DFT results

HSE06 gives a-InGaZnO4 containing one V_O (cooling rate = 270 K/ps) (simulation cell of 168 atoms, sample ID 6) (remark: a learned potential made the glass; not checked against measurements) a migration energy for long-range transport measured from the global-minimum site, charge state +2 of 1.28 eV.